With r2SCAN+rVV10, we obtain for one H2 molecule in silicon-rich hydrogenated amorphous silicon nitride (SiN:H) with 13% H (modelled as Si52N56H16) (at one cell's lowest site, centred 2.73 Å from the nearest atom of the undisturbed glass, closest contact H to H 2.65 Å, at rest) (remark: the glass is a bond-switching model) a maximum guest harmonic frequency in the frozen-host approximation of 4330 1/cm, a 2nd highest harmonic normal-mode frequency of the gas species with the glass network fixed of 270 1/cm, an ω_harm of the guest (3rd highest mode, fixed host) of 250 1/cm, a 4th highest harmonic eigenfrequency of the guest with the glass immobilised of 200 1/cm and a 5th highest harmonic eigenfrequency of the guest with the glass immobilised of 170 1/cm.

With r2SCAN+rVV10, we obtain for one triplet O2 molecule in a-As2Se3 (energetically preferred site in one glass model, centered 2.81 Å from the nearest atom of the unperturbed network, closest approach O–Se at 3.37 Å, guest at rest) (remark: a learned potential made the glass; the search can miss sites where the gas takes an electron or reacts) a maximum guest harmonic frequency in the frozen-host approximation of 1590 1/cm, a 2nd highest harmonic normal-mode frequency of the gas species with the glass network fixed of 70 1/cm, an ω_harm of the guest (3rd highest mode, fixed host) of 60 1/cm, a 4th highest harmonic eigenfrequency of the guest with the glass immobilised of 40 1/cm and a 5th highest harmonic eigenfrequency of the guest with the glass immobilised of 30 1/cm.